- hydroxylated monoclinic HfO$_{2}$($\bar{1}$11) surface (2.3 terminal OH/nm², 2.3 bridging OH/nm²), Cl atom (bonded to Ta, and to Hf of the surface; Cl-Ta 2.53 Å, Cl-surface Hf 2.89 Å) of intact adsorbed TaCl5, 0.76 nm⁻² coverage: HSE06 ΔSCF on r2SCAN+rVV10 geometries (remark: not checked against measurements; a bond of the surface opens) ΔBE Cl 2p3/2 vs. gaseous TaCl$_{5}$ reference averaged over 5 Cl atoms bonded to Ta -2.18 eV